Calculated properties

| Compound | Space group | System | Functional | Remark | Strain normal to the (001) plane [%] |
|---|---|---|---|---|---|
| Hf4CN | I-4m2 | (001) biaxial strain, ε = -1.5% | GGA-PBEsol | - | 0.991 |
| Fe3Co2Mn | P4/mmm | (001) biaxial strain, ε = -3% | GGA-PBE | - | 3.926 |
| Hf2GeSiTe2 | P-4m2 | (001) biaxial strain, ε = +3% | GGA-PBEsol | - | -8.170 |
| VCoNiSi6 | I4mm | +1% biaxial strain in the (001) plane | GGA-PBE | - | -1.005 |
| Bi2O2Se (bismuth oxyselenide) | I4/mmm | (001) biaxial strain, ε = -1.6% | GGA-PBEsol | - | 1.235 |
| Fe2Co3Ni3 | P4mm | +1.5% biaxial strain in the (001) plane | GGA-PBEsol | - | -1.815 |
| Sr2TiMnO6 | P4/mmm | -1.6% biaxial strain in the (001) plane | GGA-PBEsol | not the ground state | 0.999 |
| Li2PdH4 | I4/mmm | (001) biaxial strain, ε = -3% | GGA-PBE | - | 0.740 |
| Hg3ZnTe4 | P-4m2 | (001) biaxial strain, ε = +1.2% | DFT-LDA | - | -1.642 |
| TiNiSi2 | P4/mmm | (001) biaxial strain, ε = +1.5% | GGA-PBEsol | - | -1.295 |
| La2O2Te | I4/mmm | +2% biaxial strain in the (001) plane | GGA-PBE | - | -1.508 |
| Ba2ZrSnO6 | P4/mmm | +1.2% biaxial strain in the (001) plane | GGA-PBEsol | - | -0.639 |
| Sn3CGe2 | I-4m2 | (001) biaxial strain, ε = +0.75% | GGA-PBE | - | -0.695 |
| Hf3ZrO8 | P-42m | -1% biaxial strain in the (001) plane | GGA-PBEsol | - | 0.453 |
| Sr2TiNbO6 | P4/mmm | (001) biaxial strain, ε = -1% | GGA-PBE | - | 0.586 |
| Ba2ZrTiO6 | P4mm | (001) biaxial strain, ε = +1% | GGA-PBE | - | -0.802 |